Cu_i diffusion in chalcopyrite CuGaSe2 (ion charge: 1, path: the easiest) was studied in r2SCAN on a learned potential's paths, where its diffusion energy barrier equals 0.10 eV.
Dilute-limit Si incorporation in hexagonal WCo3 intermetallic (P-6m2, No. 187) was studied in r²SCAN (remark: it replaces W; Another defect let the crystal relax to a form that is 4 meV per atom lower, so the crystal may be unstable, though in a metal so small a gain may come from the sampling of k-points), where its dissolution enthalpy under solute-saturated conditions equals -1.46 eV and its volume difference relative to the pure host equals -4.9 Å³ per solute atom.
Within r²SCAN, Zn migration by the interstitial mechanism in BeO (P63mc) (wurtzite, charge 0) is found to have a migration energy in the (0 0 1) plane of 1.32 eV and an upper limit on E_mig for 3D diffusion of 2.00 eV.
A gold substitutional on lanthanum in hexagonal La2O3 (P-3m1, No. 164) was studied in HSE06, where its zero-phonon line (ZPL) for electron capture at q = +3 equals 4.54 eV, its relaxation energy for electron capture in charge state +3 equals 1.33 eV, its mean energy of the phonons coupled to electron capture by a center of charge +3 equals 91 meV, its Huang–Rhys factor (lower bound) for electron capture in the +3 charge state equals 14.7, its classical electron capture barrier for charge state +3 equals 1.94 eV and its emission maximum assuming radiative electron capture by a center of charge +3 equals 3.21 eV.
TiBr2 (P-3m1) was studied in r2SCAN+U+rVV10, where its calculated energy band gap of an isolated layer equals 2.16 eV and its calculated smallest direct gap of the isolated layer equals 2.30 eV.
Within r2SCAN+rVV10 with HSE06 band edges, N on S's site in HgCdS2 (Pna21) (site 4a at 0.08 0.62 0.63) is found to have a number of unpaired electrons in the +3 charge state of 2, a number of unpaired electrons in the +2 charge state of 1, a number of unpaired electrons in the +1 charge state of 0.00 and a number of unpaired electrons in the -1 charge state of 0.00.
Within r2SCAN+rVV10 with HSE06 band edges, Ho on Rb's site in Cs2Rb3Br5 (C2/m) (site 2a at 0 0 0) (remark: further charges may be stable) is found to have a N_unpaired (excluding 4f, q = +2) of 0.00 and a N_unpaired (excluding 4f, q = +1) of 1.
Within r2SCAN+rVV10 with HSE06 band edges, a promethium substitutional on molybdenum in 3R-MoS2 (R3m, No. 160) (in the growth limit that most favours this defect) (remark: further charges may be stable) is found to have a formation energy E_f of the defect with charge -1 for a Fermi level at the top of the valence band of 5.15 eV.
a (0 1 1)-oriented MnP-type CoP surface (P-terminated, with Co beneath) was studied in r²SCAN, where its mean in-plane tensile surface stress equals 2.2 N/m.
A dilute Bi solute in Sb8Te9 (R-3m) was studied in r2SCAN+rVV10 (remark: it replaces Sb; with a chemical potential of -0.02 eV for the replaced atom), where its solution energy referenced to the solute's elemental chemical potential equals -0.34 eV.
A carbon substitutional on phosphorus in monoclinic ZnP2 (4e site at (0.08, 0.74, 0.89), most favorable growth conditions for the defect) was studied in r2SCAN with HSE06 band edges, where its formation energy E_f of the defect with charge 0 for a Fermi level at the top of the valence band equals 2.01 eV and its formation energy E_f of the defect with charge -1 for a Fermi level at the top of the valence band equals 2.26 eV.
The (011) surface of LaP7 (P21/c) (ending in P (out of LaP2) over half a plane of P, 2 P, LaP (out of LaP2) and 2 P, from the bulk band edges) was studied in HSE06, where its electron affinity χ equals 4.18 eV.